Task: estimate the HSE06, intrinsic part, bands filled at 300 K result for beta-lead dioxide (P4₂/mnm).
Answer: spin-Hall conductivity (SHC) at the HSE06 level 6 ħ/e S/cm and HSE06 intrinsic SHC for a spin current polarized along its flow direction 0 ħ/e S/cm